| formula | system | method | result |
|---|---|---|---|
| SiF(CH3)3 + HF → SiF2(CH3)2 + CH4 protolysis transition state in the gas phase | along the singlet reaction coordinate | ωB97X-D3(BJ) | length of the forming H–C bond 1.31 Å; Mayer bond order of the forming H-C bond 0.48 |
| transition state of the gas-phase protolysis MoH2(EtCp)2 + HCl → MoH2(EtCp)Cl + EtCpH | singlet path; EtCpH: 1-ethylcyclopentadiene | ωB97X-D3(BJ) | length of the forming H–C bond 1.15 Å; Mayer bond order of the forming H-C bond 0.79 |
| the transition state of the gas-phase protolysis Pt(CH3)3Cp + PH3 → Pt(CH3)2(PH2)Cp + CH4 | singlet path | ωB97X-D3(BJ) | length of the forming H–C bond 1.59 Å; Mayer bond order of the forming H-C bond 0.28 |
| the transition state of the gas-phase protolysis Ir(cod)Cp + CH3OH → Ir(CH3O)(cod) + CpH | singlet path; cod: 1,5-cyclooctadiene | ωB97X-D3(BJ) | length of the forming H–C bond 1.28 Å; Mayer bond order of the forming H-C bond 0.61 |
| transition state for the protolysis reaction Sn(CH3)4 + CH3C(O)OH → Sn(CH3C(O)O)(CH3)3 + CH4 in the gas phase | along the singlet reaction coordinate | ωB97X-D3(BJ) | length of the forming H–C bond 1.34 Å; Mayer bond order of the forming H-C bond 0.50 |
| product complex of the gas-phase protolysis Ir(MeCp)(chd) + HBr → Ir(chd)Br + MeCpH | singlet; MeCpH: 1-methylcyclopentadiene, chd: 1,3-cyclohexadiene | ωB97X-D3(BJ) | H–C separation for the bond created by the reaction 1.10 Å; Mayer bond order of the H–C bond formed in the reaction 0.95 |